Simulation summary

| Compound | Space group | Theory | Reflectance (450 nm) [%] | Reflectance (550 nm) [%] | Reflectance (633 nm) [%] | Reflectance (650 nm) [%] |
|---|---|---|---|---|---|---|
| orthorhombic Ti5Ir6Zn | Immm | r2SCAN | 54 | 54 | 56 | 56 |
| tetragonal AgAu2Te4 | I4_1/a | r2SCAN+rVV10 | 44 | 53 | 53 | 53 |
| SrPd2Zn3 | P6/mmm | r2SCAN | 43 | 71 | 73 | 72 |
| tetragonal Nb2MoRh | P4/mmm | r2SCAN | 60 | 67 | 69 | 68 |
| orthorhombic TiRh4Ir | Cmmm | r2SCAN | 69 | 68 | 71 | 71 |
| orthorhombic Ba2Rh5Sb4 | Fmmm | r2SCAN | 43 | 46 | 48 | 48 |
| monoclinic CaPt2In2 | P2_1/m | r2SCAN | 55 | 60 | 62 | 63 |
| monoclinic Sc4BiSbSe2 | P2/m | r2SCAN | 39 | 37 | 35 | 35 |
| orthorhombic Sc2NiSi | Amm2 | r2SCAN | 47 | 50 | 57 | 57 |
| cubic ScHfPtCu | F-43m | r2SCAN | 27 | 32 | 52 | 55 |
| BaCaAu5Si2 | P4/mmm | r2SCAN | 42 | 50 | 56 | 56 |
| orthorhombic La3Pd2Ag3 | Cmcm | r2SCAN | 42 | 50 | 51 | 51 |